DFT results

crystal, space group, theory, remark, energy of mixing from Sr2MoO4 and Sr2CrO4 in the I4/mmm structure [meV/atom]
Sr4CrMoO8, Cmmm, AM05, doubtful: it includes the strain energy of another functional's geometry, -42.75